DFT results

crystal & case & method & remark & result \\
\hline
wurtzite AlN with Mg on 8.33% of the cation sites and Ti on 8.33% of the cation sites & (0001) film at -1% biaxial strain, one quasi-random Al40Mg4Ti4N48 cell, single domain & DFT (PBEsol) & the same calculation in r2SCAN+rVV10 missed its lab check & piezoelectric constant d33,f of a clamped film (along its normal) 5.38 pm/V \\
zinc-blende gallium phosphide & Cl on the P site, q = +2, n_def = 1 × 10²⁰ cm⁻³, no scattering by free carriers & HSE06 (partly with r²SCAN force constants) + T-matrix and Boltzmann transport & the same calculation in r2SCAN missed its lab check on dopants that give free carriers & mean phonon-defect scattering rate from the mass change alone (0.5 THz) 3.6e-05 ns⁻¹; mean phonon-defect scattering rate from the mass change alone (1 THz) 0.00063 ns⁻¹; mean phonon-defect scattering rate from the mass change alone (1.5 THz) 0.0037 ns⁻¹; mean phonon-defect scattering rate from the mass change alone (2 THz) 0.015 ns⁻¹; mean phonon-defect scattering rate from the mass change alone (3 THz) 0.16 ns⁻¹ \\
amorphous InGaZnO4 quenched at 3 K/ps & H atom (neighbours Zn at 1.74 Å (which has 4 O), In at 2.45 Å (5 O); nearest O at 2.28 and 2.50 Å) with the most spin in its sphere at interstitial H (charge 0; as H on metal; nearest metals Zn at 1.7 Å, In at 2.4 Å, Ga at 2.5 Å, Ga at 2.6 Å and In at 3.0 Å) & HSE06 on r²SCAN geometries & a learned potential made the glass; this form is never the stable one in HSE06 & net s spin on the atom (in its PAW sphere) 0.269 electrons \\
Hf(NEt2)4 adsorbed on 4H-SiC(0001), with one OH on each top Si atom & coverage 0.56 per nm², intact & rev-vdW-DF2//r²SCAN+rVV10 & not checked against measurements; an idealized termination & adsorption energy (negative if bound) -0.80 eV \\
the gas-phase dissociation SnClI⁺ → SnCl⁺ + I & - & ωB97M-V//ωB97X-D3(BJ) & not checked against measurements & dissociation energy at 0 K 0.57 eV \\
isolated H⁰–Re⁰ atom pair & lowest-lying electronic state obtained & scalar-relativistic r²SCAN & - & energy of the next electron configuration found above the lowest (1.3 Å apart) 0.48 eV; energy of the next electron configuration found above the lowest (1.4 Å apart) 0.46 eV \\
bare monoclinic HfO2(-111) & ordered monolayer of the sulfonic acid C10H5F17O3S (R-SO3H → RSO3* + H*, R = 1H,1H,2H,2H-perfluorodecyl, H* on a surface anion) & optB88-vdW on rev-vdW-DF2 geometries & not checked against measurements; a small difference, which magnifies errors & reaction energy per added molecule (on going from 2.29 to 3.44 per nm², negative if favourable) -3.7 eV \\
gallium zinc oxide (amorphous, 1 Ga per 5 Zn) & O atom (neighbours Zn at 1.91 Å (which has 3 O), Zn at 1.94 Å (3 O), Zn at 1.95 Å (5 O), Zn at 1.95 Å (4 O); 2.49 Å from the defect) at an O vacancy holding one H (charge -1; as H on metal; the missing O was bonded to 4 Zn; nearest metals Zn at 1.4 Å, Zn at 1.6 Å, Zn at 1.8 Å, Zn at 2.2 Å and Zn at 3.6 Å) & HSE06 ΔSCF on r²SCAN geometries & not checked against measurements; a learned potential made the glass; metals trap two of the electrons, and in HSE06 such forms are almost never as stable as charge +1; without the cell's charged background, about 0.2 eV higher per unit of positive charge & core-level O 1s binding-energy shift (relative to its element's mean in the defect-free film) -0.33 eV \\
OH-terminated amorphous Al2O3 (7.2 OH nm⁻²) & MoO2Cl2 adsorbed on a full inhibitor layer of benzenethiol (bound by PhSH + OH* → C6H5S* + H2O; 2.7 per nm²), less one molecule per cell,, at a gas pressure of 10 Pa, in a 1.11 nm² simulation cell & transition-state theory on optB88-vdW//r²SCAN+rVV10 & not checked against measurements; one patch of a glass that a learned potential made; the slab has a lower form; with estimated vibrations & log10 of the equilibrium fractional coverage by the intact molecule, ignoring reactions (400 °C) -3.5 \\
aqueous [WO2(HPO4)(H2PO4)(OH)(H2O)]²⁻ & octahedral, singlet, ligand bound by 2 phosphoryl O, protonated at phosphoryl O ×3; ligand, in any protonation state: phosphate & B3LYP-D4/C-PCM with 12 explicit outer waters & - & mean bond length from W to the ligand's phosphoryl O 2.046 Å; mean bond length from W to oxo 1.751 Å; mean bond length from W to hydroxide 1.934 Å; mean bond length from W to water 2.305 Å; number of hydrogen bonds donated to the outer waters 4; number of hydrogen bonds accepted from the outer waters 11 \\
bare Ir(111) surface & surface Ir atom (bonded to 9 Ir, and to N of the adsorbate; 0.1 Å above the adsorbate-free surface's top heavy atom) beside reacted SiMe3(NHSiMe3) (split into C4H13NSi2 (on Ir) and 2 × CH3 (on Ir)), adsorbate coverage of 0.98 per nm² & r²SCAN on r²SCAN+rVV10 geometries & other products may be lower & Bader charge of Ir (ground state) 0.08 e; Bader charge of Ir (with the core hole, counting its charge) -0.07 e \\
Be-for-Ga substitution at the (10-10) 180° domain wall of wurtzite-structure GaN & zigzag IDB* wall, defect charge q = -1, A_wall = 99 Å² per defect & LDA on r²SCAN+rVV10 geometries & not checked against measurements; uncorrected for its images' field, which can attract the wall & binding energy to the wall (positive if they attract) 0.138 eV; size of its energy difference between the two domains 0.000 eV \\